Calculated properties

In2SnGeP4 (space group Fmm2) was studied in r2SCAN, where its minimum Ge–P interatomic distance equals 2.33 angstrom, its minimum In–P interatomic distance equals 2.55 angstrom and its minimum Sn–P interatomic distance equals 2.66 angstrom.
Within r2SCAN, PdIn2Ga3 (space group P6_3/mmc) is found to have a Ga 4s electron count per atom (filled states) of 1.1, a barycentre of the filled part of the Ga 4s band referenced to the Fermi energy of -5.88 eV, a Ga 4p electron count per atom (filled states) of 2.0 and a barycentre of the filled part of the Ga 4p band referenced to the Fermi energy of -4.31 eV.